DFT results

Calculations on the elementary step Ta(CH3)3Cl2(ads) + Al(ads) → Ta(CH3)3Cl(ads) + AlCl(ads) on Al-terminated Al3Ta(110) at a precoverage of 17.2 Al nm⁻² (slab cell with a surface area of 1.4 nm²) with rev-vdW-DF2 (remark: this method missed its lab check on clean surfaces' barriers; a lower path, on which other bonds change too, may exist) yield an activation barrier from the separately adsorbed reactants of 0.54 eV. Calculations on the reaction Ta(CH3)3Cl2* + H* → Ta(CH3)3Cl* + HCl* on Si-terminated TaSi2(10-12) precovered with 13.8 H per nm² (1.53 nm² cell) with rev-vdW-DF2 (remark: this method missed its lab check on clean surfaces' barriers; the surface itself rearranges; the layer rearranges into a higher form than its reference, and a lower one may exist) yield an activation barrier from the separately adsorbed reactants of 2.10 eV. Calculations on the Langmuir–Hinshelwood step HI* + Cl* → HCl* + I* on the (111) surface of Ir precovered with 7.8 Cl per nm² (slab cell with a surface area of 1.03 nm²) with rev-vdW-DF2 (remark: this method missed its lab check on clean surfaces' barriers; the layer rearranges into a higher form than its reference, and a lower one may exist; the barrier may be too high, as the path starts above the reactants' lowest state; the search may have missed a lower arrangement of the layer) yield an activation barrier from the separately adsorbed reactants of 0.93 eV and a reverse activation barrier from the separately adsorbed products of 1.73 eV. Calculations on the reaction MoF6* + SiH3* → MoF5* + SiH3F* on Si-terminated Mo5Si3(110) with r2SCAN+rVV10//rev-vdW-DF2 (remark: the same calculation in rev-vdW-DF2 missed its lab check; a lower path, on which other bonds change too, may exist; further bonds break past the saddle) yield an activation barrier from the separately adsorbed reactants of 1.70 eV. Calculations on MoCl5* + Al* → MoCl4* + AlCl* on Mo(321) (5.4 Al/nm² precoverage) (slab cell with a surface area of 1.11 nm²) with optB88-vdW//rev-vdW-DF2 (remark: the same calculation in rev-vdW-DF2 missed its lab check on clean surfaces' barriers; it may split as it lands) yield an activation barrier from the separately adsorbed reactants of 0.16 eV. Calculations on the reaction Ru(PhEt)(chd)* + O* → Ru(PhEt)* + cyclo[CH(O)CH2CH2CHCHCH]* on Ru(10-15) (PhEt: ethylbenzene, chd: 1,3-cyclohexadiene) with r2SCAN+rVV10//rev-vdW-DF2 (remark: the same calculation in rev-vdW-DF2 missed its lab check; a bond is so stretched that an adsorbate may be little more than its pieces; an adsorbate's ring lies on the surface, and has nearly left its metal; the saddle is only one stage's, and another may be higher; the barrier may be too low, as DFT didn't follow the whole path; the barrier may be far too high, as the path may not begin at the reactant's lowest pose; the path may not begin at the reactant's pose; DFT didn't follow the whole path; the saddle is mainly another motion than the bond's breaking) yield an activation barrier from the separately adsorbed reactants of 2.95 eV. With rev-vdW-DF2, we obtain for the reaction Rh(acac)(cod)* + O* → Rh(CH3C(O)CHC(CH2)O)(cod)* + OH* on Rh(111) precovered with 7.6 O per nm² (1.57 nm² cell, acac: acetylacetonate, cod: 1,5-cyclooctadiene) (remark: this method missed its lab check on clean surfaces' barriers; the layer rearranges into a higher form than its reference, and a lower one may exist; the layer has a lower arrangement that the search missed; the search may have missed a lower arrangement of the layer) an activation barrier from the separately adsorbed reactants of 1.34 eV. With optB88-vdW//rev-vdW-DF2, we obtain for the reaction Mo(N(CH3)2)4* + H* → Mo(N(CH3)2)3* + HN(CH3)2* on Si-terminated tetragonal MoSi2(112) (remark: the same calculation in rev-vdW-DF2 missed its lab check; the surface itself rearranges; the barrier may be far too high, as the path may not begin at the reactant's lowest pose; only an estimate, as no saddle converged; further bonds break past the saddle) an activation barrier from the separately adsorbed reactants of 1.65 eV. Calculations on F migration from adsorbed ZrF4 to adsorbed Al(N(CH3)2)3 to give Al(N(CH3)2)3F* + ZrF3* on Al-terminated D023-ZrAl3(110) with rev-vdW-DF2 (remark: this method missed its lab check) yield an activation barrier from the separately adsorbed reactants of 1.59 eV. With rev-vdW-DF2, we obtain for the ZrF2* + H* → ZrF* + HF* step on the Si-terminated ZrSi2 (021) surface (cell axes ordered c < a < b) (remark: this method missed its lab check; the saddle is only one stage's, and another may be higher; DFT didn't follow the whole path) an activation barrier from the separately adsorbed reactants of 2.07 eV. Calculations on the reaction Cu(hfac)2* + H* → Cu(hfac)* + Hhfac* on Cu(111) (Hhfac: hexafluoroacetylacetone (enol), hfac: hexafluoroacetylacetonate) with rev-vdW-DF2 (remark: this method missed its lab check; a lower path, on which other bonds change too, may exist; a lower minimum lies just before the saddle; only an estimate, as no saddle converged) yield an activation barrier from the separately adsorbed reactants of 1.10 eV. With r2SCAN+rVV10//rev-vdW-DF2, we obtain for the reaction H2* + F* → HF* + H* on Al/Ru-terminated RuAl(110) (remark: the same calculation in rev-vdW-DF2 missed its lab check; DFT didn't follow the whole path; the saddle is mainly another motion than the bond's breaking; the slab's lower magnetic state isn't used) an activation barrier from the separately adsorbed reactants of 1.13 eV. With r2SCAN+rVV10//rev-vdW-DF2, we obtain for the reaction Ti(CH3)* + H* → Ti* + CH4* on Si/Ti-terminated C54-TiSi2(131) (axes a < b < c) (remark: the same calculation in rev-vdW-DF2 missed its lab check; the saddle is only one stage's, and another may be higher; DFT didn't follow the whole path) an activation barrier from the separately adsorbed reactants of 0.92 eV. With r2SCAN+rVV10//rev-vdW-DF2, we obtain for the reaction WH2Cp2* + H* → WH2(Cp)* + CpH* on W(110) (remark: the same calculation in rev-vdW-DF2 missed its lab check; an adsorbate's ring lies on the surface, and has nearly left its metal; the saddle is only one stage's, and another may be higher; the barrier may be far too high, as the path may not begin at the reactant's lowest pose; DFT didn't follow the whole path) an activation barrier from the separately adsorbed reactants of 1.49 eV. With RPBE//rev-vdW-DF2, we obtain for the reaction Ni(tmeda)Cl2* + Si* → Ni(tmeda)Cl* + SiCl* on Ni/Si-terminated NiSi(010) (axes b < a < c) (tmeda: tetramethylethylenediamine) (remark: a lower minimum lies just before the saddle; may include a sideways shift of the top layer, which this method favours; only an estimate, as no saddle converged; further bonds break past the saddle) an activation barrier from the separately adsorbed reactants of 0.09 eV. Calculations on the reaction Sc(Me-amd)Cp2* + H* → Sc(Me-amd)(Cp)* + CpH* on Sc/Si-terminated ScSi(010) (axes c < a < b) (Me-amd: N,N'-dimethylacetamidinate) with optB88-vdW//rev-vdW-DF2 (remark: the same calculation in rev-vdW-DF2 missed its lab check; an adsorbate's ring lies on the surface, and has nearly left its metal; the path may rise further; only an estimate, as no saddle converged) yield an activation barrier from the separately adsorbed reactants of 2.23 eV.